{"compound": "tetragonal CuInSn(100) surface", "space_group": "P4/nmm", "system": "11.2 Å film", "method": "HSE06", "remark": "doubtful", "electronic DOS in a window of about ±0.2 eV centered on the Fermi energy [states/eV per atom]": 0.364}
{"compound": "rhombohedral Ba2AgO6I", "space_group": "R-3", "system": "Te_I center, 1 in 4", "method": "r2SCAN", "calculated largest Eg near the Fermi energy [eV]": 0.910, "calculated E_gap (HOMO-LUMO) [eV]": 0.000}
{"compound": "orthorhombic V3AsN(110) surface", "space_group": "Cmcm", "system": "8.8 Å film", "method": "HSE06", "calculated band-gap energy [eV]": 0.00, "experiment": "bulk V3AsN (filled Re3B type, Cmcm): band gap 0 eV (a metal, no gap)"}
{"compound": "monoclinic Cu2ZnSiO4(010) surface", "space_group": "C2/m", "system": "4.2 Å film", "method": "r2SCAN", "E_surf [J/m^2]": 1.09}
{"compound": "Ti3Pd5", "space_group": "P4/mmm", "system": "In substituting for Ti (next to 10 Pd and 4 Ti), 1 in 12", "method": "SG4", "electronic DOS in a window of about ±0.4 eV centered on the Fermi energy [states/eV per atom]": 0.814}
{"compound": "YHf4Ru5", "space_group": "P4/mmm", "system": "(110) surface, 9.1 Å film", "method": "HSE03", "vacuum work function [eV]": 4.20}
{"compound": "tetragonal CdSiSb2", "space_group": "I-42d", "method": "PBEsol", "ΔEf [eV per atom]": 0.09}
{"compound": "monoclinic Sn3Ge2Si7", "space_group": "Pm", "system": "P_Ge center (next to 3 Si and 1 Sn), 1 in 8", "method": "HSE06", "calculated largest Eg near the Fermi energy [eV]": 0.697, "calculated E_gap (HOMO-LUMO) [eV]": 0.000}
{"compound": "tetragonal SrLa4Se5(110) surface", "space_group": "I4/mmm", "system": "12.1 Å film", "method": "HSEsol", "vacuum work function [eV]": 2.38}
{"compound": "monoclinic ZrTiSe4", "space_group": "P2/m", "method": "HSE06+D3(BJ)", "electronic DOS in a window of about ±0.4 eV centered on the Fermi energy [states/eV per atom]": 0.053}
{"compound": "Sr4MoAlO8", "space_group": "Cmmm", "system": "neutral Al interstitial, 28-atom cell", "method": "MGGAC", "electronic DOS in a window of about ±0.4 eV centered on the Fermi energy [states/eV per atom]": 0.073, "spin polarization P close to the Fermi level [%]": 100, "net spin magnetisation per cell [μ_B]": 4.988}
{"compound": "rhombohedral AuCu2Sn3", "space_group": "R-3c", "system": "neutral V_Cu center, 24-atom cell", "method": "HISS", "electronic DOS in a window of about ±0.4 eV centered on the Fermi energy [states/eV per atom]": 0.291}